[r2SCAN] defect chalcopyrite ZnAl2Se4, -3% [001] uniaxial strain: hole mass (harmonic mean over directions) = 0.508 m_e, energy relative to the unstrained cell = 2.905 meV/atom, uniaxial stress, positive in tension = -1.232 GPa